{"compound": "VSn₂Se₆", "space_group": "R-3, #148", "method": "rVV10", "remark": "not the ground state; doubtful", "bulk modulus [GPa]": 41}
{"compound": "YTeBr", "space_group": "Pmmn, #59", "method": "DFT (LDA)", "bulk modulus [GPa]": 28}
{"compound": "Si₃GeC₄", "space_group": "P-43m, #215", "method": "DFT-PBEsol", "bulk modulus [GPa]": 212}
{"compound": "Hf₂SiGeO₈", "space_group": "C222, #21", "method": "SevenNet-l3i5+D3(BJ) (machine-learned potential)", "bulk modulus [GPa]": 200}